{"formula": "orthorhombic ordered Rb₀.₅Li₀.₅CuBr₂", "sg": "I222", "xc": "vdW-DF-C09", "electron band mass [m_e]": 0.59}
{"formula": "tetragonal LiLa₂AuO₂Se₂", "sg": "P4̄m2", "xc": "AM05", "electron band mass [m_e]": 0.24}